{"compound": "gas-phase reaction Ti(NMe2)3(OEt) → Ti(NMe2)3 + OEt", "method": "CCSD(T)//PBE0-D3(BJ)", "remark": "not checked against measurements", "BDE at 298 K [kJ/mol]": 459.7}
{"compound": "gas-phase reaction CoCp(CO)(N2) → CoCp(N2) + CO", "method": "ωB97M-V//PBE0-D3(BJ)", "remark": "this method missed its lab check; unsure, as CCSD(T) disagrees; a ground state's spin is unsure", "BDE at 298 K [kJ/mol]": 95.3, "ΔG_rxn at 298 K and 1 bar [kJ/mol]": 45, "ΔG_rxn at 500 K and 1 bar [kJ/mol]": 10, "ΔG_rxn at 700 K and 1 bar [kJ/mol]": -25}
{"compound": "gas-phase reaction Mo(CO)5(thf) → Mo(CO)5 + THF", "system": "thf: tetrahydrofuran", "method": "r2SCAN-D4//PBE0-D3(BJ)", "remark": "this method missed its lab check", "BDE at 298 K [kJ/mol]": 106.3}
{"compound": "gas-phase reaction Pd(acnac)2 → Pd(acnac) + acnac", "system": "acnac: 4-methylamino-3-penten-2-onato", "method": "PBE0-D3(BJ)", "remark": "not checked against measurements", "BDE at 298 K [kJ/mol]": 350.9, "ΔS of reaction at T = 298 K and p = 1 bar [J/(mol K)]": 241}
{"compound": "gas-phase reaction PdMe2(PMe3)2 → PdMe2(PMe3) + PMe3", "method": "ωB97M(2)//PBE0-D3(BJ)", "remark": "not checked against measurements", "BDE at 298 K [kJ/mol]": 154.7}
{"compound": "the gas-phase reaction InH2Me → InHMe + H", "method": "PBE0-D3(BJ)", "remark": "not checked against measurements", "BDE at 298 K [kJ/mol]": 286.6, "ΔS of reaction at T = 298 K and p = 1 bar [J/(mol K)]": 116}
{"compound": "gas-phase reaction Si(OH)2 → Si(OH) + OH", "method": "CCSD(T)//PBE0-D3(BJ)", "remark": "not checked against measurements", "BDE at 298 K [kJ/mol]": 523.0}
{"compound": "gas-phase reaction SiH3Me → SiH2Me + H", "method": "PBE0-D3(BJ)", "BDE at 298 K [kJ/mol]": 368.0, "ΔS of reaction at T = 298 K and p = 1 bar [J/(mol K)]": 127}
{"compound": "the gas-phase reaction Ni(guan)2 → Ni(guan) + guan", "system": "guan: N,N'-diisopropyl-2-dimethylamidoguanidinato", "method": "PBE0-D3(BJ)", "remark": "not checked against measurements; a ground state's spin is unsure", "BDE at 298 K [kJ/mol]": 351.0, "ΔS of reaction at T = 298 K and p = 1 bar [J/(mol K)]": 254}
{"compound": "gas-phase reaction Ge(NMe2)4 → Ge(NMe2)3 + NMe2", "method": "ωB97M(2)//PBE0-D3(BJ)", "remark": "not checked against measurements", "BDE at 298 K [kJ/mol]": 313.8}
{"compound": "gas-phase reaction GaCl2(NMe2) → GaCl(NMe2) + Cl", "method": "ωB97M(2)//PBE0-D3(BJ)", "remark": "not checked against measurements", "BDE at 298 K [kJ/mol]": 425.3}
{"compound": "gas-phase reaction WCl5(NEt2) → WCl5 + NEt2", "method": "ωB97M-V//PBE0-D3(BJ)", "remark": "not checked against measurements; unsure, as CCSD(T) disagrees; spin-orbit coupling is treated only roughly", "BDE at 298 K [kJ/mol]": 178.2, "ΔG_rxn at 298 K and 1 bar [kJ/mol]": 117, "ΔG_rxn at 500 K and 1 bar [kJ/mol]": 76, "ΔG_rxn at 700 K and 1 bar [kJ/mol]": 37}
{"compound": "the gas-phase reaction ZnMe(SiH3) → ZnMe + SiH3", "method": "ωB97M-V//PBE0-D3(BJ)", "BDE at 298 K [kJ/mol]": 294.0, "ΔG_rxn at 298 K and 1 bar [kJ/mol]": 252, "ΔG_rxn at 500 K and 1 bar [kJ/mol]": 222, "ΔG_rxn at 700 K and 1 bar [kJ/mol]": 193}
{"compound": "gas-phase reaction IrF6 → IrF5 + F", "method": "r2SCAN-D4//PBE0-D3(BJ)", "remark": "not checked against measurements", "BDE at 298 K [kJ/mol]": 362.8}
{"compound": "gas-phase reaction Fe(CO)4(PH3) → Fe(CO)3(PH3) + CO", "method": "ωB97M-V//PBE0-D3(BJ)", "remark": "this method missed its lab check; unsure, as CCSD(T) disagrees; a ground state's spin is unsure", "BDE at 298 K [kJ/mol]": 126.7, "ΔG_rxn at 298 K and 1 bar [kJ/mol]": 69, "ΔG_rxn at 500 K and 1 bar [kJ/mol]": 29, "ΔG_rxn at 700 K and 1 bar [kJ/mol]": -10}
{"compound": "the gas-phase reaction WF4 → WF3 + F", "method": "ωB97M(2)//PBE0-D3(BJ)", "BDE at 298 K [kJ/mol]": 528.5}
{"compound": "the gas-phase reaction IrCp(C2Me2)(CO) → IrCp(C2Me2) + CO", "system": "C2Me2: 2-butyne", "method": "PBE0-D3(BJ)", "remark": "not checked against measurements", "BDE at 298 K [kJ/mol]": 125.0, "ΔS of reaction at T = 298 K and p = 1 bar [J/(mol K)]": 164}
{"compound": "gas-phase reaction Si(SiH3)Cl3 → SiCl3 + SiH3", "method": "PBE0-D3(BJ)", "BDE at 298 K [kJ/mol]": 312.6, "ΔS of reaction at T = 298 K and p = 1 bar [J/(mol K)]": 164}
{"compound": "gas-phase reaction La(nPr)3 → La(nPr)2 + nPr", "method": "ωB97M-V//PBE0-D3(BJ)", "remark": "not checked against measurements", "BDE at 298 K [kJ/mol]": 283.7, "ΔG_rxn at 298 K and 1 bar [kJ/mol]": 221, "ΔG_rxn at 500 K and 1 bar [kJ/mol]": 176, "ΔG_rxn at 700 K and 1 bar [kJ/mol]": 131}
{"compound": "the gas-phase reaction Cd(OH) → Cd + OH", "method": "PBE0-D3(BJ)", "remark": "not checked against measurements", "BDE at 298 K [kJ/mol]": 138.4, "ΔS of reaction at T = 298 K and p = 1 bar [J/(mol K)]": 90}
{"compound": "the gas-phase reaction Hf(OMe)4(NH3) → Hf(OMe)4 + NH3", "method": "ωB97M-V//PBE0-D3(BJ)", "remark": "not checked against measurements", "BDE at 298 K [kJ/mol]": 60.0, "ΔG_rxn at 298 K and 1 bar [kJ/mol]": 22, "ΔG_rxn at 500 K and 1 bar [kJ/mol]": -2, "ΔG_rxn at 700 K and 1 bar [kJ/mol]": -26}
{"compound": "gas-phase reaction SiH2I2 → SiHI2 + H", "method": "PBE0-D3(BJ)", "BDE at 298 K [kJ/mol]": 342.2, "ΔS of reaction at T = 298 K and p = 1 bar [J/(mol K)]": 124}
{"compound": "gas-phase reaction SnCl2(CO) → SnCl2 + CO", "method": "ωB97M-V//PBE0-D3(BJ)", "remark": "not checked against measurements; a ligand is only loosely held", "BDE at 298 K [kJ/mol]": 15.8, "ΔG_rxn at 298 K and 1 bar [kJ/mol]": -19, "ΔG_rxn at 500 K and 1 bar [kJ/mol]": -45, "ΔG_rxn at 700 K and 1 bar [kJ/mol]": -71}
{"compound": "gas-phase reaction Ru(C6H6)(dmbd) → Ru(dmbd) + C6H6", "system": "dmbd: 2,3-dimethylbutadiene", "method": "r2SCAN-D4//PBE0-D3(BJ)", "remark": "not checked against measurements", "BDE at 298 K [kJ/mol]": 303.3}